Computed values

beta-CsPbIBr<sub>2</sub> / r2SCAN+rVV10 shifted to the HSE06 gap / n<sub>∞</sub>: 2.14 / high-frequency dielectric constant: 4.59 / n(589 nm): 2.38 / optical birefringence (λ → ∞): 0.238 / birefringence at 589 nm: 0.529 / direct absorption edge (α = 1 μm⁻¹): 2.21 eV
monoclinic Sr<sub>2</sub>RhH<sub>7</sub> in No. 15 / r2SCAN shifted to the HSE06 gap / n<sub>∞</sub>: 2.02 / high-frequency dielectric constant: 4.07 / n(589 nm): 2.09 / optical birefringence (λ → ∞): 0.012 / birefringence at 589 nm: 0.016 / Abbe coefficient: 20
C10H9Cl2HgN3 in P-1 / r2SCAN+rVV10 shifted to the HSE06 gap / n<sub>∞</sub>: 1.90 / high-frequency dielectric constant: 3.60 / n(589 nm): 1.97 / optical birefringence (λ → ∞): 0.433 / birefringence at 589 nm: 0.519 / Abbe coefficient: 15
Ba4CaCu2Cr4F28 in C2 / r2SCAN+U shifted to the HSE06 gap / n<sub>∞</sub>: 1.89 / high-frequency dielectric constant: 3.57 / n(589 nm): 1.32 / optical birefringence (λ → ∞): 0.386 / birefringence at 589 nm: 0.578 / direct absorption edge (α = 1 μm⁻¹): 1.38 eV
triclinic C<sub>6</sub>H<sub>11</sub>ClNO<sub>2</sub>Rh in No. 2 / r2SCAN+rVV10 shifted to the HSE06 gap / n<sub>∞</sub>: 1.73 / high-frequency dielectric constant: 2.99 / n(589 nm): 1.77 / optical birefringence (λ → ∞): 0.230 / birefringence at 589 nm: 0.251 / Abbe coefficient: 27
orthorhombic Li₂UCl₅ in Pmmn, orthorhombic / r2SCAN+U shifted to the HSE06 gap / n<sub>∞</sub>: 1.78 / high-frequency dielectric constant: 3.17 / n(589 nm): 1.82 / optical birefringence (λ → ∞): 0.081 / birefringence at 589 nm: 0.114 / Abbe coefficient: 20
Sc2CHF in P3m1 / r2SCAN shifted to the HSE06 gap / n<sub>∞</sub>: 2.76 / high-frequency dielectric constant: 7.62 / n(589 nm): 3.38 / optical birefringence (λ → ∞): 0.256 / birefringence at 589 nm: 0.716 / direct absorption edge (α = 1 μm⁻¹): 2.31 eV
tetragonal TlHg<sub>6</sub>Se<sub>4</sub>Br<sub>5</sub> in No. 87 / r2SCAN+rVV10 shifted to the HSE06 gap / n<sub>∞</sub>: 2.46 / high-frequency dielectric constant: 6.06 / n(589 nm): 2.64 / optical birefringence (λ → ∞): 0.019 / birefringence at 589 nm: 0.027 / Abbe coefficient: 10
monoclinic C<sub>16</sub>H<sub>16</sub>N<sub>6</sub> in No. 14 / r2SCAN+rVV10 shifted to the HSE06 gap / n<sub>∞</sub>: 1.98 / high-frequency dielectric constant: 3.92 / n(589 nm): 2.10 / optical birefringence (λ → ∞): 0.217 / birefringence at 589 nm: 0.271 / direct absorption edge (α = 1 μm⁻¹): 1.91 eV
RbNaCu2F8 in I-4 / r2SCAN shifted to the HSE06 gap / n<sub>∞</sub>: 1.63 / high-frequency dielectric constant: 2.66 / n(589 nm): 1.67 / optical birefringence (λ → ∞): 0.329 / birefringence at 589 nm: 0.374 / Abbe coefficient: 19
trigonal Gd<sub>2</sub>H<sub>2</sub>ICl<sub>3</sub> in No. 156 / r2SCAN+rVV10 shifted to the HSE06 gap / n<sub>∞</sub>: 2.01 / high-frequency dielectric constant: 4.06 / n(589 nm): 2.06 / optical birefringence (λ → ∞): 0.086 / birefringence at 589 nm: 0.097 / Abbe coefficient: 31
K2RuCl2F4 in C2/m / r2SCAN shifted to the HSE06 gap / n<sub>∞</sub>: 1.61 / high-frequency dielectric constant: 2.59 / n(589 nm): 1.64 / optical birefringence (λ → ∞): 0.180 / birefringence at 589 nm: 0.209 / direct absorption edge (α = 1 μm⁻¹): 3.69 eV
C14H17BrN2 in P21 / r2SCAN+rVV10 shifted to the HSE06 gap / n<sub>∞</sub>: 1.74 / high-frequency dielectric constant: 3.03 / n(589 nm): 1.78 / optical birefringence (λ → ∞): 0.155 / birefringence at 589 nm: 0.172 / Abbe coefficient: 27
Ag3NbTe2Se2 in Cmm2 / r2SCAN+rVV10 shifted to the HSE06 gap / n<sub>∞</sub>: 2.69 / high-frequency dielectric constant: 7.25 / n(589 nm): 3.16 / optical birefringence (λ → ∞): 0.081 / birefringence at 589 nm: 0.242 / direct absorption edge (α = 1 μm⁻¹): 2.24 eV
orthorhombic LaErO<sub>3</sub> in No. 62 / r2SCAN shifted to the HSE06 gap / n<sub>∞</sub>: 1.97 / high-frequency dielectric constant: 3.88 / n(589 nm): 2.00 / optical birefringence (λ → ∞): 0.046 / birefringence at 589 nm: 0.049 / Abbe coefficient: 46
cubic Ba<sub>2</sub>PuTaO<sub>6</sub> in No. 225 / r2SCAN shifted to the HSE06 gap / n<sub>∞</sub>: 2.21 / high-frequency dielectric constant: 4.90 / n(589 nm): 2.92 / direct absorption edge (α = 1 μm⁻¹): 2.01 eV / theoretical onset energy in excess of the band gap E<sub>g</sub>: 0.05 eV / direct absorption edge (α = 10 μm⁻¹): 2.11 eV
tetragonal CsRbPbCl<sub>4</sub> in No. 107 / r2SCAN shifted to the HSE06 gap + spin-orbit coupling / n<sub>∞</sub>: 1.80 / high-frequency dielectric constant: 3.25 / n(589 nm): 1.92 / optical birefringence (λ → ∞): 0.062 / birefringence at 589 nm: 0.154 / direct absorption edge (α = 1 μm⁻¹): 2.42 eV
monoclinic LiTiI<sub>4</sub> in No. 10 / r2SCAN+U+rVV10 shifted to the HSE06 gap / n<sub>∞</sub>: 2.24 / high-frequency dielectric constant: 5.02 / n(589 nm): 2.43 / optical birefringence (λ → ∞): 0.188 / birefringence at 589 nm: 0.310 / direct absorption edge (α = 1 μm⁻¹): 2.52 eV
orthorhombic CsZnNpTe₃ in Cmcm, orthorhombic / r2SCAN+rVV10 shifted to the HSE06 gap / n<sub>∞</sub>: 2.55 / high-frequency dielectric constant: 6.51 / n(589 nm): 2.67 / optical birefringence (λ → ∞): 0.315 / birefringence at 589 nm: 0.355 / direct absorption edge (α = 1 μm⁻¹): 1.65 eV
CdNiIO6 in P-31c / r2SCAN shifted to the HSE06 gap / n<sub>∞</sub>: 2.14 / high-frequency dielectric constant: 4.57 / n(589 nm): 2.27 / optical birefringence (λ → ∞): 0.284 / birefringence at 589 nm: 0.365 / direct absorption edge (α = 1 μm⁻¹): 2.50 eV
orthorhombic CaYAgTe<sub>2</sub>S in No. 63 / r2SCAN+rVV10 shifted to the HSE06 gap / n<sub>∞</sub>: 2.86 / high-frequency dielectric constant: 8.16 / n(589 nm): 3.36 / optical birefringence (λ → ∞): 0.179 / birefringence at 589 nm: 0.453 / direct absorption edge (α = 1 μm⁻¹): 2.04 eV
rhombohedral FrRuF<sub>6</sub> in No. 166 / r2SCAN shifted to the HSE06 gap / n<sub>∞</sub>: 1.61 / high-frequency dielectric constant: 2.60 / n(589 nm): 1.64 / optical birefringence (λ → ∞): 0.013 / birefringence at 589 nm: 0.013 / Abbe coefficient: 31
MnCr2SnO6 in R3 / r2SCAN+U shifted to the HSE06 gap / n<sub>∞</sub>: 2.15 / high-frequency dielectric constant: 4.63 / n(589 nm): 2.22 / optical birefringence (λ → ∞): 0.019 / birefringence at 589 nm: 0.016 / Abbe coefficient: 21
ZnSiF6·6H2O in R-3 / r2SCAN+rVV10 shifted to the HSE06 gap / n<sub>∞</sub>: 1.41 / high-frequency dielectric constant: 1.98 / n(589 nm): 1.41 / optical birefringence (λ → ∞): 0.010 / birefringence at 589 nm: 0.010 / Abbe coefficient: 110; vs experiment: refractive index = 1.3824